First-principles data

Pd7In (space group I4/mmm), (100) surface, 3.9 Å film; r²SCAN; electron work function 5.00 eV
Ba3Ni2O6 (barium nickel oxide) (space group #139), (101) surface, film 3.8 angstroms in thickness; PBEsol+SOC; electron work function 3.80 eV
La2Ti2SiO9 (space group #12), titanium-site manganese (site 1 of 2), 1 of 4 replaced; r²SCAN; net spin magnetic moment per cell 3 μ_B; max. atomic spin moment ms 2.591 μ_B
InGa5PAs5 (space group #1); SevenNet-0 (machine-learned potential); longitudinal acoustic velocity (polycrystalline average) 4.299 km s⁻¹; transverse acoustic velocity vT in polycrystalline form 2.261 km s⁻¹; Debye temperature derived from elastic moduli 260.6 K
intermetallic Au4Ag3In2 (space group #12); PET-MAD-S 1.6 (machine-learned potential); bulk elastic modulus 84 GPa
Mn2CoGe (manganese cobalt germanide) (space group #216), germanium-site rhenium, 1 of 8 replaced; PBEsol (remark: doubtful); substitution energy 1.00 eV
intermetallic Zn3Al(11-20) slab (space group #166), film 8.4 angstroms in thickness; PBEsol; electron work function 4.30 eV
Zn6Se5Te(10-10) slab (space group #157), film 18.1 angstroms in thickness; r²SCAN; computed minimum direct energy gap 2.127 eV
titanium(II) sulfide (space group #194), sulfur-site carbon, 1 of 18 replaced; r²SCAN; substitution energy 2.47 eV
intermetallic Y2In5Sn (space group #55), neutral antisite indium on the tin sublattice, simulation box of 32 atoms; HISS; D(E) averaged from about 0.4 eV below to about 0.4 eV above EF 0.346 states/eV per atom
Cs5CuO2Te (space group P4/mmm), neutral Cu vacancy, 36-atom cell, from the pure elements; PBEsol; formation energy 2.14 eV
CaY3Si8 (calcium yttrium silicide) (space group #115); HSE06; D(E) averaged from about 0.4 eV below to about 0.4 eV above EF 0.281 states/eV per atom
PtBr2I2 (space group #12), bromine-site selenium, 1 of 10 replaced; r2SCAN+D3(BJ); lattice parameter along the a axis 8.305 angstrom; lattice parameter b 9.106 angstrom; c-axis length 3.961 angstrom; mean distance between the dopant and the closest atom 2.447 angstrom; relative variation of the volume per atom -0.366 %
Hf4Ta4Ga3Si (hafnium tantalum gallium silicide) (space group #3); PET-OMat-S (machine-learned potential); transverse acoustic velocity vT in polycrystalline form 2.568 km s⁻¹; Debye temperature derived from elastic moduli 323.8 K
SrNiTeO6 (space group #149); SevenNet-0 (machine-learned potential); bulk elastic modulus 87 GPa
Cd4SSeTe2 (space group #121), selenium-site arsenic, 1 of 4 replaced; HSE06; computed widest band gap in the vicinity of the Fermi level 0.624 eV; computed HOMO-LUMO energy gap ΔEHL 0.236 eV; net spin magnetic moment per cell 1 μ_B; max. atomic spin moment ms 0.293 μ_B